Computed values

Within transition-state theory on HSE06-D3(BJ)//r²SCAN+rVV10 with a ωB97M-V cluster correction, the etch step (*O)3Si(CH3) + HCl(g) → (*O)2SiCl(CH3) + *OH (HCl breaking the Si-O back bond) on α-cristobalite SiO2(101) at a single-silanol coverage of 4.9 groups/nm² (in-plane cell area of 1.63 nm²) (remark: r2SCAN+rVV10 missed its lab check on barriers) is found to have a log₁₀ of the barrier-crossing rate (s⁻¹ per free site) from the gas phase at 25 °C and 1 Torr of -22.5, a log₁₀ of the barrier-crossing rate (s⁻¹ per free site) from the gas phase at 250 °C and 1 Torr of -11.9, a log₁₀ of the barrier-crossing rate (s⁻¹ per free site) from the gas phase at 600 °C and 1 Torr of -6.2, a log10 of the rate constant in s⁻¹ for reaction from the adsorbed state at 25 °C of -19.8, a log10 of the rate constant in s⁻¹ for reaction from the adsorbed state at 250 °C of -6.3 and a log10 of the rate constant in s⁻¹ for reaction from the adsorbed state at 600 °C of 0.9.

Within DD-PBE0 on HSE06 geometries, C on Si's site next to O on N's site in β-Si3N4 (P63/m) (charge 0, spin 1/2, on the N site with 3 Si at a mean 1.73 Å, about Cs symmetry, nucleus: N with 1 C at 1.46 Å and 2 Si at 1.76 to 1.78 Å, 1.46 Å from the atom with the most spin, mean of 2 alike) (remark: the sign means little, as η is near 1) is found to have a ¹⁴N nuclear quadrupole coupling constant of -3.57 MHz.

wurtzite ZnO with Be on 8.33% of the cation sites ((0001) film at -3% biaxial strain, one quasi-random Zn44Be4O48 cell, single domain) was studied in LDA (remark: the same calculation in r2SCAN+rVV10 missed its lab check), where its out-of-plane d33,f of a substrate-clamped film equals 3.06 pm/V.

the reaction W((CH3)3CN)2(N(CH3)2)2* + H* → W((CH3)3CN)2(N(CH3)2)* + HN(CH3)2* on W(110) was studied in harmonic transition-state theory on rev-vdW-DF2 (remark: this method missed its lab check on barriers), where its log10 k_fwd (s⁻¹ per site, unit coverages) at 200 °C equals -1.6, its log10 k_fwd (s⁻¹ per site, unit coverages) at 300 °C equals 1.2, its log10 k_fwd (s⁻¹ per site, unit coverages) at 400 °C equals 3.2 and its log10 of the backward rate constant in site⁻¹ s⁻¹ at 300 °C and unit coverages equals -1.1.

Within RPA+rSE@PBEsol//r²SCAN+rVV10, MoO2Cl2 on chlorine-terminated monoclinic HfO2(-111) with terminal and bridging Cl densities of 2.3 and 6.9 per nm² (associative (non-dissociative) adsorption at 0.76 nm⁻²) (remark: not checked against measurements) is found to have an adsorption energy, defined as E(adsorbate/surface) − E(surface) − E(free adsorbate) of -0.50 eV.

Within r²SCAN+rVV10, a free-standing (11-20) film of 5 cation layers cut from α (corundum, R-3c) Al2O3 (indexed on a 4.8 × 4.8 × 13.0 Å cell, bare) (remark: not checked against measurements) is found to have an average nearest-neighbour bond length in cation plane 1 counted inwards from the surface (mean of upper and lower faces) of 1.851 Å, an average nearest-neighbour bond length in cation plane 2 counted inwards from the surface (mean of upper and lower faces) of 1.900 Å and an average nearest-neighbour bond length in cation plane 3 counted inwards from the surface (mean of upper and lower faces) of 1.899 Å.

The reaction MoCl5 → MoCl4* + Cl* at a full inhibitor layer of 1,2,4-triazole (bound by triazole → C2H2N3* + ½ H2; 5.6 per nm²), less one molecule per cell, on bare TiN(100) slab (supercell area of 1.78 nm²) was studied in r²SCAN+rVV10 (remark: not checked against measurements; from a constrained structure, not a true saddle), where its saddle-point energy relative to the isolated reactants equals -2.85 eV and its inhibitor-induced shift in transition-state energy (inhibited minus uninhibited surface, each at its best site) equals 2.78 eV.

Within r²SCAN+rVV10, the etch step (*Si)CF3 → *SiF + CF2(g) (CF2 leaving; once the site has reacted with 2 F2; C in place of the reacting Si atom) on F-terminated Si(100)-(2×1) (one F per dimer atom) (in-plane cell area of 1.18 nm²) (remark: this method missed its lab check on barriers; a lower path may exist; other bonds change too; the saddle covers only part of the step) is found to have an activation energy E_a of 1.35 eV and an effective barrier (largest energy rise from an earlier to a later state along the pathway, including desorption) of 1.40 eV.

*AlHF2 → *AlHF + *F on the Al/Ni-terminated NiAl(110) facet was studied in RPBE//rev-vdW-DF2, where its forward activation barrier from the adsorbed reactant equals 0.83 eV and its transition-state energy relative to the gas-phase reactant equals -0.49 eV.

I in place of one Rh atom in the top plane of the Rh(110) surface (I relaxes off the site) was studied in rev-vdW-DF2 (remark: this method missed its lab check on pure metals; metastable, as the impurity lies lower away from the site), where its I-for-Rh substitutional energy with μ(I) = E(HI, gas) − ½E(H2, gas) and μ(Rh) = E(solid Rh) per atom equals -1.74 eV and its solute segregation energy (zero at the corresponding site 5.2 Å deep, negative where this site is more stable) equals -3.94 eV.

(0001) cleavage with N occupying interstitial sites on the fracture plane in hexagonal Ru (P63/mmc) (Γ_N = 3.95 nm⁻² (1 per 4 primitive 2D cells), cell charge q = 0, cleaved between atomic planes spaced by 2.13 Å) was studied in r²SCAN+rVV10 on r²SCAN geometries (remark: not checked against measurements), where its rigid ΔW_sep per N atom (doped minus pure crystal) equals -1.90 eV, its peak cohesive stress in unrelaxed cleavage, approximated by the stress at r2SCAN's peak-stress opening equals 39.2 GPa and its relative change in peak traction compared with the pure crystal, estimated at the r2SCAN peak opening equals -6.7 %.

O at an interstitial site in amorphous InGaZnO4 formed by cooling at 270 K/ps (at a site where it rests at charge 0 as a peroxide ion, with O bonded to Ga at 1.95 Å, Zn at 2.02 Å, and O bonded to Zn at 1.95 Å, In at 2.15 Å, Fermi level at the conduction band minimum, against ½O2) was studied in HISS (remark: a learned potential made the glass; not checked against measurements, and a related check on crystals missed; a single hole may be bound too weakly; one site in one model), where its energy required to form the defect in charge state -1 equals -0.50 eV.

Within r²SCAN+rVV10, Pca2_1 ZrO2:(Y,Sc) with 3.12% Y and 3.12% Sc on the cation sublattice and 1.56% charge-compensating V_O on the O sublattice (zero pressure, one Zr30YScO63 SQS) is found to have an average QTAIM atomic charge of Y of 2.25 e, an average QTAIM atomic charge of Zr of 2.69 e, an average QTAIM atomic charge of Sc of 2.09 e and an average QTAIM atomic charge of O of -1.35 e.

Within r²SCAN + spin-orbit coupling + Boltzmann transport with a constant mean free path, orthorhombic YCd3 (Cmcm) (structure optimized with r2SCAN, axes chosen so that b > a > c) (remark: not checked against measurements) is found to have a transverse orbital magnetoresistance Δρ/ρ at Bλ = 100 T nm (averaged over three axes) of 2.0 %, a transverse orbital magnetoresistance Δρ/ρ at Bλ = 1000 T nm (averaged over three axes) of 56 %, a longitudinal orbital MR ratio [ρ(B) − ρ(0)]/ρ(0) at Bℓ = 100 T nm, three-axis mean of 0.79 % and a longitudinal orbital MR ratio [ρ(B) − ρ(0)]/ρ(0) at Bℓ = 1000 T nm, three-axis mean of 16 %.

Within harmonic transition-state theory on r²SCAN+rVV10//rev-vdW-DF2, the reaction NH3* → NH2* + H* on Mo(111) (remark: the same calculation in rev-vdW-DF2 missed its lab check on barriers) is found to have a base-10 logarithm of the forward reaction rate constant in s⁻¹ at 200 °C of 5.0, a base-10 logarithm of the forward reaction rate constant in s⁻¹ at 300 °C of 6.2, a base-10 logarithm of the forward reaction rate constant in s⁻¹ at 400 °C of 7.1, a log10 of the backward rate constant in site⁻¹ s⁻¹ at 300 °C and unit coverages of -1.3 and a log10 of the reactive sticking probability at 300 °C of 0.0.

A nitrogen atom occupying a carbon lattice site in 3C-SiC (F-43m) (q = +1, defect density 1×10²⁰ cm⁻³, RTA at 300 K, without phonon-carrier scattering) was studied in r²SCAN + T-matrix and Boltzmann transport (remark: this method missed its lab check on dopants that give free carriers; the defect's scattering is probably a little low; the change in the bonds probably reaches beyond the atoms calculated), where its cut-off frequency below which phonon modes account for 50% of the lattice heat conduction equals 5.2 THz and its mean free path below which phonons carry 50% of the heat equals 620 nm.

An O atom (bonded to 3 In at 2.02 to 2.09 Å) in amorphous In-Ga-O with In:Ga = 3:1 (quenched sample no. 1, free of defects) was studied in r2SCAN (remark: such values missed their lab check; a learned potential made the glass), where its NQCC C_Q for ¹⁷O equals 4.48 MHz and its asymmetry parameter η of the electric field gradient tensor equals 0.51.

A surface Si atom (bonded to 4 Ni and Si, and to Zn of the adsorbate; 0.2 Å above the adsorbate-free surface's top heavy atom; one of 2 alike) beside reacted ZnEt2 (split into C2H5Zn (on Ni and Si) and C2H5 (on Si)) on bare Pnma-NiSi(010) (shortest cell edge along b) (adsorbate coverage of 0.44 per nm²) was studied in r²SCAN ΔSCF on r²SCAN+rVV10 geometries (remark: its lab check passed, but had no case like this; the thin slab distorts; the surface is metastable, as it has a lower form; other products may be lower), where its Si 2p3/2 core-level binding energy relative to E_F (calibrated against one experimental peak) equals 98.84 eV, its binding energy offset of the silicon 2p3/2 photoemission peak from the substrate's own peak equals -0.73 eV, its Si 2p3/2 BE shift from the substrate line (initial-state part only) equals -0.54 eV and its final-state contribution to the Si 2p3/2 core-level shift relative to the substrate peak equals -0.19 eV.

monoclinic (P21/c) ZrO2 with Al on 6.25% and Ga on 6.25% of cation sites and compensating vacancies on 3.12% of O sites (zero pressure, one Zr28Al2Ga2O62 SQS) was studied in r²SCAN+rVV10 (remark: not checked against measurements), where its ε_∞ (mean) equals 4.69.

Within r²SCAN + spin-orbit coupling, Hf5Ge3 (P63/mcm) (r2SCAN structure) is found to have a mean Fermi velocity v_F of 4.29 ×10⁵ m/s.

Within RPBE//rev-vdW-DF2, dissociation of adsorbed SiClF into adsorbed SiF and an adsorbed Cl atom on Si-terminated PtSi(011) (axes b < a < c) (remark: not checked against measurements) is found to have a reaction energy with each species adsorbed separately of -0.38 eV.

Within r²SCAN+rVV10, rutile-structured TiO2 with Ti-site Hf substitution (1 in 8 f.u.) ((101) layer lattice-matched to MoO2 by in-plane strain, P1 symmetry) (remark: not checked against measurements; for one orientation of the dopants) is found to have a fraction of O character at the top of the valence band of 0.96 and a Ti-projected weight of the conduction band edge of 0.95.

Within B2GP-PLYP-D3(BJ)//ωB97X-D3(BJ), the gas-phase dissociative electron attachment e⁻ + Se(SiMe3) → Se⁻ + SiMe3 (remark: not checked against measurements) is found to have a thermochemical threshold E_th(0 K) of 1.49 eV.

Within rev-vdW-DF2//r²SCAN+rVV10, the reaction 2 As (top layer) → As2(g) + a dimer vacancy (desorption of a group V dimer) at the two atoms of one dimer (bare As and bare As) on clean GaAs(001)-β2(2×4), strained by −3.0% in its plane (top-layer dimer, 2.40 nm² cell) (remark: not checked against measurements; for the first to leave a perfect terrace) is found to have a reaction energy with products at infinite separation of 3.00 eV.

a CuInP2S6 single layer adopting the CuInP2S6-type lattice (under -4% biaxial strain, relaxed from a polar initial structure, polarization up) was studied in r²SCAN+rVV10 (remark: this method missed its lab check), where its height of the mobile cation above the layer's middle equals 1.334 Å.

gaseous BeF (name: beryllium monofluoride) was studied in PBE0-D3(BJ)//ωB97X-D3(BJ) (remark: not checked against measurements), where its VIE equals 9.26 eV, its AIE equals 9.20 eV, its vertical electron affinity equals 0.94 eV, its adiabatic electron affinity equals 0.97 eV and its negative-ion vertical detachment energy equals 1.00 eV.

The reaction Si-O + HF → Si-F + H-O of one molecule with one Si-O bond in non-crystalline Al2SiO5 (representative scissile bond of 1.63 Å, attacked Si center 4-fold coordinated by O, departing O 2-fold by Si with a bond angle of 170°) was studied in PBE0-D3(BJ) on r²SCAN+rVV10 geometries (remark: the same calculation in r2SCAN+rVV10 missed its lab check on reaction energies; a learned potential made the glass; other bonds change too; the search is unsure in glasses with a metal), where its energy of the product minus that of the free molecule plus the empty glass equals 0.02 eV.

2H Cu3Al martensite (with b the longer of the a and b axes) was studied in PBEsol (remark: not checked against measurements), where its total Fermi surface area, summed over both spins equals 40.2 Å⁻², its mean Fermi velocity v_F equals 10.0 ×10⁵ m/s and its DOS at E_F equals 0.327 states/(eV atom).

Within r²SCAN+rVV10 on rescaled rev-vdW-DF2 geometries, Si-terminated tetragonal WSi2(112) with one W atom 1.2 Å below the surface replaced by Mo (remark: the same calculation in rev-vdW-DF2 missed its lab check on pure metals) is found to have a substitutional energy of Mo at the W site (μ_Mo and μ_W from the pure solids) of -0.54 eV and a solute segregation energy (zero at the corresponding site 5.1 Å deep, negative where this site is more stable) of -0.01 eV.

Within r2SCAN, interstitial O in amorphous In2O3 (at a site where it rests at charge 0 as a peroxide ion, with O bonded to In at 2.13 Å, and O bonded to In at 2.11 Å, In at 2.17 Å) (remark: a learned potential made the glass; not checked against measurements, and a related check on crystals missed; a single hole may be bound too weakly; one site in one model; includes a lasting rearrangement of the glass) is found to have a (0/-) acceptor level below the conduction band of 0.33 eV, a (-/2-) double acceptor level below the conduction band of 0.72 eV, a (0/-) acceptor level above the valence band of 0.73 eV and a (-/2-) double acceptor level above the valence band of 0.33 eV.

Within ωB97M-V without VV10//ωB97X-D3(BJ), gaseous SiH3(iPr-amd) (name: (N,N'-diisopropylacetamidinato)silane) (remark: not checked against measurements) is found to have a mean static electronic polarizability ⟨α⟩ of 21.5 Å^3.

Within a collision-limit estimate on ωB97M-V//PBE0-D3(BJ), the gas-phase reaction BF(OH)2 → B(OH)2 + F (remark: not checked against measurements) is found to have a log10 of the upper limit to the high-pressure-limit rate constant (s⁻¹) at 200 °C of -60.7, a log10 of the upper limit to the high-pressure-limit rate constant (s⁻¹) at 300 °C of -47.1 and a log10 of the upper limit to the high-pressure-limit rate constant (s⁻¹) at 400 °C of -37.5.